Calculated properties

Crystal  Space group  System  Method  Remark  Result  experiment
TiIrGe (titanium iridium germanide)  P-6m2  (11-20) slab, film thickness 6.4 Å  r2SCAN+SOC  doubtful: it includes the strain energy of another functional's geometry  surface energy σ 2.0 J/m²  -
intermetallic Ti3Au5  P4/mmm  -  DFT (PBEsol)  -  atomic volume 17 Å3/atom  -
intermetallic TaAuAg  -  thin (110)-oriented layer, roughly 8 Å in thickness, outermost Ag sites occupied by Cu  DFT (PBEsol)  -  work function Φ 4.5 eV  -
AgBiSF2(110) surface  Cmcm  film thickness 11.0 Å  hybrid DFT (HSE06)  -  average nearest-neighbor distance 2.286 Å; slab thickness between the outermost nuclei 9.989 Å; shortest interatomic distance 2.173 Å  -
LaPdGa2Si (lanthanum palladium gallium silicide)  Imm2  -  r2SCAN+SOC  -  atomic volume 19 Å3/atom  -
VNbO4  Cmm2  (100) surface, 9.9 Å film  DFT (PBEsol)  -  total magnetic moment per atom 0.2 μ_B/atom  -
NaAlSn2O6 (sodium aluminum tin oxide)  R3  -  DSH  -  theoretical band gap 4.7 eV  -
BiGaO3 (bismuth gallium oxide)  P2_1/c  -  DFT (r2SCAN)  -  atomic volume 14 Å3/atom  -
HfSn4SSe9  Cm  -  HSE06+D3  -  atomic volume 26 Å3/atom  -
intermetallic HfTa5W6  Immm  -  DFT (r2SCAN)  -  atomic volume 17 Å3/atom  -
CaPdGa11  P-1  neutral Ga vacancy (12-fold site), 26-atom cell  WC  -  density of states within about 0.4 eV of the Fermi energy 0.358 states/eV per atom  -
Sr3HfFe2O9 (strontium hafnium iron oxide)  P-3m1  neutral Sr-site vacancy (VSr) (site 2 of 2), calculated in a cell of 45 atoms  DFT (r2SCAN)  -  mean outward relaxation of the nearest neighbours around the defect 0.096 Å; maximum host-atom displacement 0.132 Å  -
intermetallic NbIr2  I4_1/amd  -  OFR2  -  density of states within about 0.4 eV of the Fermi energy 0.600 states/eV per atom  -
SnGe5Se3S3  Cm  -  PET-OMat-S (machine-learned potential)  -  atomic volume 23 Å3/atom  -
Ti2NbGe2  P4/mbm  (100) surface, 10.2 Å film  hybrid DFT (HSE06)  -  work function Φ 4.1 eV  -
intermetallic CrCu7  Fm-3m  -  DFT-LDA  -  density of states within about 0.4 eV of the Fermi energy 0.417 states/eV per atom; spin polarization near the Fermi level 0.93 %; largest on-site spin moment 3.153 μ_B  -
Ge2Si  C2  -  DFT (r2SCAN)  -  lattice parameter a 8.300 Å; b lattice parameter 8.239 Å; cell parameter along the c axis 7.012 Å  -
Sr3Ga3Si2SbO14  P321  Pb-on-Ga substitution (PbGa), 1-in-6 replacement  DFT (r2SCAN)  -  energy of substitution 4.4 eV  -
Hf4GePN2  P-6m2  neutral interstitial O atom (O(i)), 32-atom supercell, referenced to the pure elements  MACE-MPA-0 (machine-learned potential)  -  ΔEf -2.3 eV  -
Ca4Al2N  I41/amd  (110) surface, 5.1 Å film  PET-OMAD-S (machine-learned potential)  -  surface energy σ 0.8 J/m²  -
ZrMoSeTe3  P3m1  -  rVV10  -  density of states within about 0.4 eV of the Fermi energy 0.416 states/eV per atom  -
intermetallic YSc2Pd4In  R-3m  Hf-on-Y substitution (HfY), 1-in-4 replacement  AM05  -  density of states within about 0.4 eV of the Fermi energy 0.579 states/eV per atom  -
Nb2O5 (niobium(V) oxide)  P-1  Ge-on-Nb substitution (GeNb), 1-in-8 replacement  SOGGA11  doubtful  theoretical max. energy gap near EF 1.922 eV  Nb2O5 (phase not stated): band gap 3.4 eV (n-type)
intermetallic Pt7Ni4(100) surface  P-1  film thickness 4.5 Å  PBEsol+DMFT  -  theoretical band gap 0.0 eV  -